crystal	system	functional	remark	volume per cation site (at the transition state) [Å³]	computed band gap (at the transition state) [eV]
Pca2₁ HfO2 with Ce on 12.5% of the cation sites, clustered on neighbouring sites	zero stress, Hf28Ce4O64 supercell, lowest-energy unconstrained polarization switching path found for 32 formula units	r2SCAN+rVV10	-	34.18	2.49
Hf0.5Zr0.5O2:Gd (Pca2₁, 6.25% cation-site substitution, 1.56% of O sites vacant for charge balance)	film orientation (111), biaxial strain -3%, one Hf15Zr15Gd2O63 SQS, switching path: uniform, polar ↔ spacer layer swap	r2SCAN+rVV10	4f levels left out	33.19	3.95